- Ti2Fe3Pt4 [C2/m]: DFT-PBEsol total magnetic moment per atom 0.8 μ_B/atom
- SrZrO3 [Pnma], Pb substituting for Zr, 1 in 8: DFT-r2SCAN calculated max. energy gap near E<sub>F</sub> 3.289 eV, calculated energy gap between occupied and unoccupied states 3.289 eV
- tetragonal Co<sub>8</sub>Ni [I4/mmm, tetragonal], neutral V<sub>Co</sub> (next to 11 Co and 1 Ni), 27-atom cell: DFT-HSE06 (remark: doubtful: the cells may be in different spin or electronic states, so their differences needn't come from the stated change) electronic density of states near the Fermi level (within about 0.4 eV) 0.293 states/eV per atom, spin polarization P close to the Fermi level -40.41 %, total spin moment per cell 46.64 μB, largest on-site spin moment 2.123 μB
- monoclinic Na<sub>2</sub>CrF<sub>4</sub>(010) [P2<sub>1</sub>/c, monoclinic], 4.7 Å film: DFT-r2SCAN largest on-site spin moment 3.193 μB
- CsCl-type TiRu: DFT (LDA) electronic density of states near the Fermi level (within about 0.4 eV) 0.308 states/eV per atom
- antifluorite Mg<sub>2</sub>Pb: DFT-PBEsol electronic density of states near the Fermi level (within about 0.4 eV) 0.150 states/eV per atom
- monoclinic Mo<sub>3</sub>S<sub>3</sub>SeTe<sub>2</sub> [Cm, monoclinic]: rVV10 average volume per atom 22 Å³ per atom
- orthorhombic Mn<sub>4</sub>GaAl<sub>3</sub> [Pmmm, orthorhombic]: PBEsol+DMFT max. long-lived d moment (PM state) 2.664 μB, max. instantaneous d moment 3.041 μB